Computed values

Task: estimate the r²SCAN result for ordered Sn0.2Ge0.8 (space group No. 12).
Answer: average volume per atom 25.1 Å^3/atom

Q: What does r²SCAN give for ZrTiC (space group No. 12)?
A: The electron-phonon coupling strength λ is 0.398 and the average distance an electron travels between collisions at room temperature is 4.449 nm.

Q: What does vdW-DF3-opt2 give for Ba2CuAu (space group No. 194)?
A: The density of states N(E) averaged over approximately EF ± 0.4 eV is 0.767 states/eV per atom and the energy of mixing ΔE_mix (reference states: BaCu and BaAu, both in space group P63/mmc) is -37.63 meV per atom.

Q: What does r²SCAN give for CsNaOsO4 (space group No. 82) (-1.5% biaxial strain in the (100) plane) (remark: without LO-TO splitting)?
A: The maximum zone-center phonon frequency (no LO-TO splitting) is 900 1/cm.

Task: estimate the HSEsol result for B2 NiMn (space group No. 221) (+1.6% uniaxial strain along [110], other dimensions held) (remark: without LO-TO splitting).
Answer: maximum zone-center phonon frequency (no LO-TO splitting) 267 1/cm

Q: What does HSE06 give for FeSi (space group Pm-3m) (remark: doubtful: the average over energy may be far from the value at the Fermi level itself, and can even change the other way)?
A: The density of states N(E) averaged over approximately EF ± 0.2 eV is 0.039 states/eV per atom.

Task: estimate the r²SCAN result for Al3As2Sb (space group No. 119) (at 4 GPa).
Answer: average volume per atom 23.7 Å^3/atom

Q: What does HSE03+SOC give for W2NbSb (space group No. 131) (on the lattice of Ta2NbSb)?
A: The calculated VBM–CBM gap is 0.00 eV.

Task: estimate the TASK result for HfTi2SnC4 (space group No. 156) (remark: doubtful).
Answer: hole conductivity effective mass (directional harmonic mean) 0.776 m_e

Task: estimate the LDA result for Ta3Cr (space group No. 123) (on the lattice of Ta3W).
Answer: magnetization M 0.00 μB per atom

Task: estimate the LDA result for TaAuAl (space group No. 189) (remark: doubtful: it includes the strain energy of another functional's geometry).
Answer: formation enthalpy -0.13 eV atom⁻¹

Q: What does r²SCAN give for ordered Mg0.75Zn0.25O (space group No. 25)?
A: The average volume per atom is 11.0 Å^3/atom.

Q: What does PBEsol give for ZrTiNbN3 (space group P3m1)?
A: The single-crystal elastic constant C33 is 466.0 GPa, the single-crystal elastic constant C44 is 219.1 GPa, the VRH Poisson's ratio is 0.260, the longitudinal sound velocity vl (polycrystalline) is 8.506 km s⁻¹, the S-wave velocity of the polycrystalline material is 4.843 km s⁻¹ and the elastic Debye temperature θD is 731.4 K.

Task: estimate the r²SCAN result for RhNiCu (space group P4mm).
Answer: formation enthalpy 0.08 eV atom⁻¹

Q: What does HSE06 give for Cu3Sn4 (space group No. 12) (+1.12% shear strain between [100] and [010])?
A: The density of states N(E) averaged over approximately EF ± 0.2 eV is 0.312 states/eV per atom, the strain energy per atom is 0.207 meV per atom and the shear stress σs is 0.304 GPa.

Task: estimate the rev-vdW-DF2 result for ordered Mg0.5Hg0.5O (space group No. 166).
Answer: formation enthalpy -1.69 eV atom⁻¹